DFT results

the third intermediate in the aqueous cleavage of the Ti-O bond of Ti(OH)3-OTi(OH)3 (a cluster model of TiO2) by H3PO4, 3 further explicit waters, etchant at 1 mol/L, a path on which the metal first binds the new group; at this point: with the bond whole and a new group other than water on the metal; ωB97M-V/SMD//B3LYP-D4; Wiberg bond order between the central Ti and the leaving O: 0.36; IAO net charge q(Ti) of the central atom: 1.49 e; IAO charge on the leaving O: -0.77 e
second intermediate in Ti–O bond cleavage of Ti(OH)$_3$-OTi(OH)$_3$ (TiO$_2$ cluster model) by H$_3$PO$_4$ in water, 3 further explicit waters, etchant at 1 mol/L, a path on which the metal first binds the new group; at this point: with the bond whole and a new group other than water on the metal; ωB97M-V/SMD//B3LYP-D4; Wiberg bond order between the central Ti and the leaving O: 1.07; IAO net charge q(Ti) of the central atom: 1.48 e; IAO charge on the leaving O: -0.68 e